Calculated properties

zinc-blende BeSe (space group F-43m), +3% biaxial strain in the (001) plane; r2SCAN meta-GGA; lowest optical phonon at the zone centre (negative if imaginary): 465.3 cm⁻¹; mean lattice thermal conductivity at 300 K: 81.19 W/(m K); lattice thermal conductivity across the c axis at 300 K: 82.10 W/(m K); lattice thermal conductivity along the c axis at 300 K: 79.38 W/(m K); mean lattice thermal conductivity at 300 K with a single isotope of each element: 162.7 W/(m K)